Within PBEsol, the (11-21) surface of Li18BeZn5P3 (P31m) is found to have a surface energy per unit area of 0.80 J/m2. Within r²SCAN+rVV10, the (110) surface of Cs₅RbPtTe₂ (cesium rubidium platinum telluride) (Pnma) is found to have a surface energy per unit area of 0.31 J/m2. Within r2SCAN, the (0001) surface of V₁₂Al₃C₈ (vanadium aluminum carbide) (P6₃/mcm) is found to have a surface energy per unit area of 2.49 J/m2. the (001) Hg₃Zn₃Se₄S₂ surface (I4̄2d) was studied in r²SCAN+rVV10, where its surface energy per unit area equals 0.48 J/m2. the (211) beryllium tungstate surface (Pm3̄n) was studied in r2SCAN, where its surface energy per unit area equals 0.31 J/m2. The (001) surface of Cd₃BeTe₄ (cadmium beryllium telluride) (I4̄2m) was studied in r²SCAN+rVV10, where its surface energy per unit area equals 0.53 J/m2. Within r2SCAN, the (111) monoclinic barium bismuthate surface (C2/m) (remark: perhaps lowered by a distortion) is found to have a surface energy per unit area of 0.63 J/m2. The (102) surface of PtZn3 (Pmmn) was studied in r2SCAN, where its surface energy per unit area equals 1.08 J/m2. The (114) surface of AgReO4 (I41/a) was studied in r²SCAN+rVV10, where its surface energy per unit area equals 0.47 J/m2. Within r2SCAN, the (112̄0) surface of Ca₃MoO₆ (calcium molybdenum oxide) (R3) is found to have a surface energy per unit area of 1.05 J/m2. The (511) surface of In3AsTe3 (Cm) was studied in r²SCAN+rVV10, where its surface energy per unit area equals 0.51 J/m2. The (0001) surface of CuZr8N8S5 (R3m) was studied in r2SCAN, where its surface energy per unit area equals 0.30 J/m2. the (202̄1) ArXe₃₅ surface (P6̄m2) was studied in r²SCAN+rVV10, where its surface energy per unit area equals 0.07 J/m2. The (10-10) surface of Y2CuAl3 (P63/mmc) was studied in r2SCAN, where its surface energy per unit area equals 1.34 J/m2. The (100) surface of Ti3Cu3O (Fd-3m) was studied in r2SCAN, where its surface energy per unit area equals 2.10 J/m2. Within r2SCAN, the (010) surface of RaPbS₂ (radium lead sulfide) (P2₁/c) is found to have a surface energy per unit area of 0.22 J/m2.